Simulation summary

Crystal & Case & Theory & Remark & ¹⁷O quadrupolar coupling constant C_Q [MHz] & Atomic spin population (Voronoi partitioning) [electrons] \\
\hline
α-quartz SiO2 & C_O-Mg_Si complex, charge 0, spin 1, about C1 symmetry, nucleus: O with 2 Si at 1.62 Å, 2.97 Å from the atom with the most spin & r²SCAN on HSE06 geometries & the ground state is unsure & -5.72 & 0.016 \\
m-HfO2 & Al_Hf-Vac_O complex, charge 0, spin 1/2, on the O site with 3 Hf at a mean 2.08 Å, about C1 symmetry, nucleus: O with 3 Hf at 2.06 to 2.10 Å, 2.1 Å from the atom with the most spin & r²SCAN on HSE06 geometries & - & -1.19 & 0.053 \\